DFT results

When Ge_C–Hᵢ in C (Fd3̄m) (charge state +1, C1 symmetry) is calculated with PBEsol at r²SCAN's lattice, the average H–C bond length (2 bonds of the defect H, 96-site supercell, single k-point) is 1.160 Å.